{"formula": "Rb2CdOF2", "sg": "Immm, No. 71", "xc": "G₀W₀@HSE06", "lowest direct HSE06+G0W0 bandgap [eV]": 4.65, "excess of the smallest direct quasiparticle bandgap over the fundamental one in one-shot GW from HSE06 [eV]": 0.76}
{"formula": "hexagonal NbB2", "case": "no spin", "expt.": "NbB2 (P6/mmm): formation enthalpy = -251.2 kJ/mol (298 K)", "xc": "r2SCAN meta-GGA", "ΔEf [eV per atom]": -0.75}
{"formula": "MnFeSi2", "sg": "P2_1, No. 4", "case": "(10-1) surface plane", "xc": "r2SCAN meta-GGA", "γ_surf [J/m^2]": 1.93}
{"formula": "BaLaNbO5", "sg": "P2_12_12_1, No. 19", "xc": "r2SCAN meta-GGA", "atomic volume [Å^3/atom]": 14.8}
{"formula": "Ni2V2O7", "sg": "Fdd2, No. 43", "xc": "r²SCAN+U", "maximum altermagnetic spin splitting [eV]": 0.46, "avg. altermagnetic splitting ΔE_avg [eV]": 0.051, "stabilization energy of the best altermagnetic state over the best non-altermagnetic state [meV per magnetic atom]": 0.3}
{"formula": "Gd2UO6", "sg": "P-3m1, No. 164", "xc": "HSE06 hybrid DFT", "computed band gap [eV]": 3.22}
{"formula": "CrRh3O6", "sg": "P21/c", "xc": "HSE06 hybrid DFT", "computed band gap [eV]": 2.46}
{"formula": "AuGeN", "sg": "R3m, No. 160", "xc": "r2SCAN meta-GGA", "calculated density [g/cm³]": 10.79, "decomposition energy (negative if stable) [meV per atom]": 92, "cohesive energy of the solid [eV per atom]": 4.03}
{"formula": "Ni5B3", "sg": "P4/ncc, No. 130", "xc": "r2SCAN meta-GGA", "calculated density [g/cm³]": 8.02, "decomposition energy (negative if stable) [meV per atom]": 36, "cohesive energy of the solid [eV per atom]": 5.48, "density of states at the Fermi level [per eV per atom]": 0.46}
{"formula": "Cu2PF", "sg": "P-1, No. 2", "xc": "r²SCAN+rVV10", "calculated density [g/cm³]": 5.58, "decomposition energy (negative if stable) [meV per atom]": 98, "cohesive energy of the solid [eV per atom]": 3.99, "density of states at the Fermi level [per eV per atom]": 0.25}
{"formula": "Ge2TcO6", "sg": "P-31m, No. 162", "xc": "r2SCAN meta-GGA", "largest atom-resolved magnetic moment [Bohr magnetons]": 1.76, "μ_0M_s [T]": 0.00, "FM stabilisation energy against the most favourable competing order [meV per magnetic atom]": -20}
{"formula": "Zr3O4NF", "sg": "Amm2, No. 38", "case": "(010) surface plane", "xc": "r2SCAN meta-GGA", "VBM depth below vacuum [eV]": 6.83}
{"formula": "Tl9BiTe6", "sg": "I4/m, No. 87", "case": "(114) surface plane", "xc": "r²SCAN+rVV10", "γ_surf [J/m^2]": 0.37}
{"formula": "FeRhAl2", "sg": "Pmmn, No. 59", "case": "(001) surface plane", "xc": "r2SCAN meta-GGA", "work function φ [eV]": 3.07}
{"formula": "Sc2PtAl", "sg": "P4/mmm, No. 123", "case": "(101) surface plane", "xc": "r2SCAN meta-GGA", "remark": "perhaps lowered by a distortion", "γ_surf [J/m^2]": 1.46}
{"formula": "CuGaF6", "sg": "Fm-3m", "xc": "r2SCAN meta-GGA", "calculated density [g/cm³]": 3.89, "cohesive energy of the solid [eV per atom]": 3.71}
{"formula": "Au4MoTe4", "sg": "P-1, No. 2", "xc": "r²SCAN+rVV10", "calculated density [g/cm³]": 10.51, "decomposition energy (negative if stable) [meV per atom]": 103, "cohesive energy of the solid [eV per atom]": 3.51, "density of states at the Fermi level [per eV per atom]": 0.30}
{"formula": "LiBe4N3", "sg": "R-3m, No. 166", "xc": "r2SCAN meta-GGA", "ΔEf [eV per atom]": -1.11}
{"formula": "W3C2", "sg": "Amm2, No. 38", "xc": "r2SCAN meta-GGA", "calculated density [g/cm³]": 16.52, "decomposition energy (negative if stable) [meV per atom]": 60, "cohesive energy of the solid [eV per atom]": 7.91, "density of states at the Fermi level [per eV per atom]": 0.21}
{"formula": "LaNi2P4", "sg": "I4/mmm", "xc": "r2SCAN meta-GGA", "total magnetic moment per atom [Bohr magnetons per atom]": 0.00}
{"formula": "La2Tc2O7", "sg": "Fd-3m, No. 227", "xc": "r²SCAN, by a search for non-collinear orders", "total magnetization from a noncollinear calculation [μB per formula unit]": 0.00}
{"formula": "TiVS2", "sg": "P6_3/mmc, No. 194", "xc": "r2SCAN meta-GGA", "atomic volume [Å^3/atom]": 15.1}
{"formula": "CaSc2O4", "sg": "C2/m", "xc": "r2SCAN meta-GGA", "total magnetic moment per atom [Bohr magnetons per atom]": 0.00}
{"formula": "LiMnOs3", "sg": "P-3m1, No. 164", "xc": "r2SCAN meta-GGA", "largest atom-resolved magnetic moment [Bohr magnetons]": 3.74, "μ_0M_s [T]": 0.00, "absolute DOS spin polarization at EF [%]": 0.00, "FM stabilisation energy against the most favourable competing order [meV per magnetic atom]": -206}